Calculated properties

[HSE06+D3(BJ)] C3H5N3O4 (Cc, #9): calculated VBM–CBM gap = 5.22 eV
[DFT-PBEsol] Sc4N2Te3 (Pnma), +3% uniaxial strain along [100]: calculated VBM–CBM gap = 0.83 eV
[DFT-PBEsol] Ca3LaSe4 (Cmmm), -0.75% uniaxial strain along [010]: calculated VBM–CBM gap = 0.00 eV
[DFT-HSE06] SrHfO3 (Cmcm, #63), uniaxially strained by +2% along [100]: calculated VBM–CBM gap = 4.95 eV [experimental value: unstrained SrHfO3 (cubic perovskite, Pm-3m): band gap = 6.1 eV]
[DFT-PBEsol] AgSn2InTe4 (P2/m, #10), +1.5% biaxial strain parallel to (100): calculated VBM–CBM gap = 0.00 eV
[SCAN] SrNiPdSi (R3m, #160): calculated VBM–CBM gap = 0.00 eV
[TASK] ordered Mg1.5Zn0.5VO4 (R-3m, #166): calculated VBM–CBM gap = 0.00 eV
[HSE06+D3(BJ)] C6N6O3 (P21, #4): calculated VBM–CBM gap = 3.66 eV
[HISS] Sc8Mn3SnN2 (Amm2), on the lattice of Sc8SnGe3N2: calculated VBM–CBM gap = 0.00 eV
[optB88-vdW] BaRhIrSn2 (I-4m2, #119), +1.2% biaxial strain parallel to (100): calculated VBM–CBM gap = 0.00 eV
[HSE03] Ti4Mn2Ir4NiPtAl4 (I-42m): calculated VBM–CBM gap = 0.00 eV
[WC+SOC] AlAuB4 (P6/mmm, #191), under 12 GPa: calculated VBM–CBM gap = 0.00 eV
[DFT-PBEsol] Nb16CuPt (Cmmm), +1.6% biaxial strain in the (010) plane: calculated VBM–CBM gap = 0.00 eV
[DFT-r2SCAN] Co2NiSn (P4/mmm) (remark: doubtful: it relaxed to a cell whose proportions differ from the given one's by over 8%): calculated VBM–CBM gap = 0.00 eV
[PBEsol+DMFT] Co3PdNi4 (C2/m), -1% biaxial strain in the (100) plane: calculated VBM–CBM gap = 0.00 eV
[DFT-PBEsol] Mg2AgAlTe4 (I-42m, #121): calculated VBM–CBM gap = 1.66 eV
[HSE03] BSiAsN4 (R3, #146), cell parameters taken from BSiPN4: calculated VBM–CBM gap = 5.66 eV
[rVV10] Zr2I5Br (Amm2), on the lattice of Zr2I5Cl (remark: doubtful: a control may not isolate what it is meant to, or may not be quite as described): calculated VBM–CBM gap = 0.00 eV
[DFT-PBEsol] La7YO12 (Pm, #6), under 3 GPa: calculated VBM–CBM gap = 2.18 eV
[GW (G0W0 from PBEsol)] C8H6Te2 (P21/c, #14): calculated VBM–CBM gap = 3.34 eV
[MS2] CaZrSi2O7 (C2): calculated VBM–CBM gap = 5.17 eV
[rev-vdW-DF2] ordered GaTe0.25S0.75 (Pm, #6), +3.38% shear deformation between [100] and [010]: calculated VBM–CBM gap = 0.85 eV
[evGW0@r2SCAN] Y4GaAlN6 (C2/m): calculated VBM–CBM gap = 1.68 eV
[vdW-DF-C09] AgTeS2 (Pmn21, #31), under 2 GPa: calculated VBM–CBM gap = 0.00 eV